DFT results

[r2SCAN ΔSCF on r2SCAN+rVV10 geometries] bare monoclinic HfO2(001), surface Hf atom (bonded to 5 O, and to C of the adsorbate; 0.8 Å below the adsorbate-free surface's top heavy atom) beside intact adsorbed AlMe3, coverage 0.95 per nm² (remark: its lab check passed, but had no case like this; the surface is metastable, as it has a lower form; at best metastable, as a reacted form is lower; less sure for a transition metal in a compound): Hf 4f7/2 BE shift from the substrate signal = 0.11 eV, initial-state part of BE(Hf 4f7/2) − BE(substrate Hf 4f7/2) = 0.06 eV, core-hole screening contribution to the Hf 4f7/2 BE shift relative to the substrate signal = 0.05 eV